Calculated properties

Y2ZnMnO6 (C2/m, #12) by r2SCAN-L → maximum spin magnetic moment on a single atom 2.688 μB
ScSbSe3, two-dimensional (2D) nanosheet by LDA → CBM depth below vacuum 4.94 eV
Sr3TiFe2O9 (P-3m1, #164), nickel at the iron position (Ni_Fe), on 1 of 6 sublattice sites by r²SCAN → density of states within about 0.4 eV of the Fermi energy 0.104 states/eV per atom, total magnetic moment per cell 20 μB, maximum spin magnetic moment on a single atom 3.207 μB
L10 FeNi (P4/mmm), (110) surface, 3.5 Å film by mBEEF → net spin moment 1.88 Bohr magnetons per atom
TaPtTe5 (Cmcm, #63) by r2SCAN+D3(BJ) → density of states within about 0.4 eV of the Fermi energy 0.266 states/eV per atom
Hg2ZnSeTe2 (Cm), (010) surface, 8.8 Å film by HSE03 → calculated lowest direct bandgap 1.494 eV
MnSi2 (I4/mmm), (001) surface, 7.3 Å film by r²SCAN → net spin moment 0.82 Bohr magnetons per atom
gamma-CuMoO4 (P-1, #2) by HSE06 → calculated max. energy gap near E_F 3.053 eV, calculated ε(lowest unoccupied) − ε(highest occupied) 3.053 eV, maximum spin magnetic moment on a single atom 0.775 μB
Zr3Cr2N5 (C2/m, #12), (100) surface, slab thickness = 4.4 Å by PBEsol → mean nearest-neighbour distance 1.940 angstrom, geometric slab thickness excluding atomic radii 3.509 angstrom, min. internuclear distance 1.779 angstrom
Ta3W4N7 (P-6m2, #187) by rSCAN (remark: doubtful: it includes the strain energy of another functional's geometry) → formation enthalpy -0.69 eV per atom
W2Cr2CN3 (P-6m2, #187), neutral vacant carbon site (Va_C), 32 atoms per supercell, pure elements as reference by LAK (remark: doubtful: it includes the strain energy of another functional's geometry) → formation energy E_f 0.19 eV
Y2AuZn (Fm-3m, #225), neutral gold-on-zinc antisite defect (Au_Zn), 32 atoms per supercell, pure elements as reference by r²SCAN → formation energy E_f -1.12 eV
La4As3N (Pm-3m, #221) by r²SCAN (remark: doubtful: the cell and its end members may not have kept one structure) → enthalpy of mixing ΔH_mix from the Fm-3m end members LaN and LaAs 256.0 meV atom⁻¹
Sr4NiPd3In4 (Pm, #6) by r²SCAN → density of states within about 0.4 eV of the Fermi energy 0.541 states/eV per atom, enthalpy of mixing ΔH_mix from the Pnma end members SrPdIn and SrNiIn 0.368 meV atom⁻¹
NiAs-type AlAs (P63/mmc), S substituting for As, 5.56% S by r²SCAN → unit-cell parameter a 3.741 angstrom, c lattice constant 5.935 angstrom, ⟨d⟩ from the doped site to its 6 NNs 2.646 angstrom, relative variation of the volume per atom -0.466 %
Au7AgIn2Sn2 (C2/m) by HSE12 → density of states within about 0.4 eV of the Fermi energy 0.292 states/eV per atom